Calculated properties

1. C12H38CuN16O12 (P-1): r2SCAN+rVV10 formation energy from the elements -0.31 eV atom⁻¹
2. Li4Ca2ThAs4 (Immm): r2SCAN formation energy from the elements -1.20 eV atom⁻¹
3. Sr2MnGaO5 (Fmmm): r2SCAN+U formation energy from the elements -2.63 eV atom⁻¹
4. Y3Mg4Ag (P4/mmm): r2SCAN formation energy from the elements -0.10 eV atom⁻¹